Simulation summary

r2SCAN+rVV10 gives Na2SeO4 (space group Fddd) a calculated least direct gap of 4.42 eV. HSE06 gives Al2AsP (space group P-4m2) a calculated least direct gap of 2.12 eV and a calculated band gap with spin-orbit coupling of 1.84 eV. HSE06 gives LiIn2S3Br (space group Ima2) a calculated least direct gap of 3.02 eV and a calculated band gap with spin-orbit coupling of 2.95 eV. r2SCANh gives Zn8AlO5(BO3)2(OH)3 (space group C2) a calculated least direct gap of 3.89 eV, a density of 3.92 g/cm³ and an energy above competing phases of 106 meV/atom.